Computed values

According to RPBE//rev-vdW-DF2, the reaction Al(iPr-amd)Cl* → AlCl* + iPr-amd* on Al/Ni-terminated NiAl(110) (iPr-amd: N,N'-diisopropylacetamidinate) (remark: this method puts whole depositions too far uphill) has a surface reaction energy ΔE, each adsorbate in its own cell of 1.00 eV.

At the RPBE//rev-vdW-DF2 level, the reaction AlH(CH3)2I* → AlH(CH3)I* + CH3* on Al/Sc-terminated Al3Sc(111) (remark: this method puts whole depositions too far uphill) shows a surface reaction energy ΔE, each adsorbate in its own cell of 0.03 eV.

According to ωB97M-V//r2SCAN+rVV10, the reaction [C4H9S]* + MoO2Cl2 → Cl* + [C4H9S]MoO2Cl at a full inhibitor layer of butanethiol (bound by BuSH + OH* → C4H9S* + H2O; 2.7 per nm²), less one molecule per cell, on amorphous TiO2 with 4.1 OH per 100 Å² of surface (slab cell with a surface area of 1.46 nm²) (remark: not checked against measurements; one patch of a glass that a learned potential made) has a net reaction energy with reactants and products at infinite separation of 0.04 eV.

At the HSE06-D3(BJ)//r2SCAN+rVV10 level, the reaction H* + H* → H2(g) (recombinative desorption) at facing atoms of two dimer rows (Si-H and Ge-H) on hydrogen-covered silicon (001) 2×1 surface (lateral cell area of 2.36 nm²) (remark: not checked against measurements; the path was followed in a higher electronic state) shows a surface reaction energy excluding product desorption of 2.02 eV and an energy required to desorb the gaseous product of 0.07 eV.

At the rev-vdW-DF2//r2SCAN+rVV10 level, the reaction [C6H17N2Si]* + Ru(cymene)(chd) → [C6H17N2Si]Ru(cymene)* + chd (Ru(cymene)(chd) = (1,3-cyclohexadiene)(p-cymene)ruthenium) at a full inhibitor layer of bis(dimethylamino)dimethylsilane (bound by SiMe2(NMe2)2 → SiC6H17N2* + ½ H2; 1.9 per nm²) on clean Ru(0001) (slab cell with a surface area of 1.57 nm²) (remark: not checked against measurements) shows a net reaction energy with reactants and products at infinite separation of 2.65 eV.

At the RPBE//rev-vdW-DF2 level, CHNH* → HCN* + H* on W(110) (remark: not checked against measurements) shows a surface reaction energy ΔE, each adsorbate in its own cell of -0.78 eV.

At the rev-vdW-DF2 level, dissociation of adsorbed cyclo[C(CH3)CH2CH2CH2CH2CH2] into cyclo[C(CH3)CH2CH2CH2CH2CH]* and H* on Mo(110) (remark: not checked against measurements) shows a surface reaction energy ΔE, each adsorbate in its own cell of -0.79 eV.

At the r2SCAN+rVV10//rev-vdW-DF2 level, CH3C(a) → CH3(a) + C(a), NbSi2(10-12), Si termination (remark: not checked against measurements) shows a surface reaction energy ΔE, each adsorbate in its own cell of 0.33 eV.